First-principles data

HSE06 ΔSCF on r2SCAN+rVV10 geometries gives a surface Hf atom (bonded to 5 O, and to I of the adsorbate; 0.8 Å below the adsorbate-free surface's top heavy atom) beside reacted TiI4 (split into I3Ti (on Hf and O) and I (on Hf)) on bare (-111) surface of monoclinic HfO2 (adsorption density 0.76 nm⁻²) (remark: its lab check passed, but had no case like this; other products may be lower; less sure for a transition metal in a compound) a XPS chemical shift of Hf 4f7/2 from the substrate component of -0.14 eV.